{"formula": "amorphous HfO2 with 6.7 OH per 100 Å² of surface", "case": "reaction [C8H17O3P]H* + HfCp(NMe2)3 → [C8H17O3P]Hf(C5H5)(NMe2)2* + HNMe2 (HfCp(NMe2)3 = (cyclopentadienyl)tris(dimethylamido)hafnium) at a full inhibitor layer of octylphosphonic acid (bound by OctPO3H2 + OH* → PC8H17O3* + H* + H2O; 5.0 per nm²), less one molecule per cell,, 1.19 nm² cell, gas at 10 Pa", "xc": "transition-state theory on rev-vdW-DF2//r2SCAN+rVV10", "remark": "not checked against measurements; from a constrained structure, not a true saddle; one patch of a glass that a learned potential made; the final products' energy is unknown; the reference layer relaxed to a lower form; with estimated vibrations", "log10 of the site-normalized net reaction rate in s⁻¹ at 150 °C, with competing channels neglected": -62.1, "log10 of the site-normalized net reaction rate in s⁻¹ at 250 °C, with competing channels neglected": -51.6, "log10 of the site-normalized net reaction rate in s⁻¹ at 350 °C, with competing channels neglected": -44.5}
{"formula": "bare TiN(100)", "case": "reaction [C2H5S]* + Ru(tmm)(CO)3 → [C2H5S]Ru(tmm)(CO)2* + CO (Ru(tmm)(CO)3 = tricarbonyl(trimethylenemethane)ruthenium) at a full inhibitor layer of diethyl disulfide (bound by Et2S2 → 2 C2H5S*; 2.8 per nm²), less one molecule per cell,, 1.78 nm² cell, gas at 10 Pa", "xc": "transition-state theory on rev-vdW-DF2//r2SCAN+rVV10", "remark": "not checked against measurements; a higher saddle may lie on the way; from a constrained structure, not a true saddle; other bonds change too; with estimated vibrations", "log10(k_−1/s⁻¹) for the reverse step at 250 °C": -3.0}